Within r²SCAN, Nb14SnSb in Cmmm is found to have a colour parameter L* of 81, a colour parameter a* of 1, a yellowness (b*) of 4 and a CIELAB chroma C* of 5.
Within r²SCAN, Zr9Ni11 in I4/m is found to have a colour parameter L* of 76, a colour parameter a* of 1, a yellowness (b*) of -2 and a CIELAB chroma C* of 2.
TaV2B in Cmcm was studied in r²SCAN, where its colour parameter L* equals 77, its colour parameter a* equals 1, its yellowness (b*) equals 1 and its CIELAB chroma C* equals 1.
Within r²SCAN, CuZn7 in P-6m2 is found to have a colour parameter L* of 88, a colour parameter a* of 0.00, a yellowness (b*) of -4 and a CIELAB chroma C* of 4.
Within r²SCAN, ScTa3Ru4 in Pmmm is found to have a colour parameter L* of 77, a colour parameter a* of -1, a yellowness (b*) of -3 and a CIELAB chroma C* of 3.
Zr5Fe4Zn in P4/mmm was studied in r²SCAN, where its colour parameter L* equals 77, its colour parameter a* equals 1, its yellowness (b*) equals 0.00 and its CIELAB chroma C* equals 1.
Within r²SCAN, Sr4RhAu in P4/mmm is found to have a colour parameter L* of 81, a colour parameter a* of 3, a yellowness (b*) of 1 and a CIELAB chroma C* of 4.
Within r²SCAN, ScTaPd6 in P4/mmm is found to have a colour parameter L* of 84, a colour parameter a* of -4, a yellowness (b*) of 1 and a CIELAB chroma C* of 4.